DFT results

NH4PCl4 [P21] was studied in r2SCAN+D4, where its cell volume per atom equals 19 Å³/atom.